Simulation summary

Q: What does hybrid DFT (HSE06) give for ScNi2Ag (P4/mmm)?
A: The bulk elastic modulus is 133 GPa.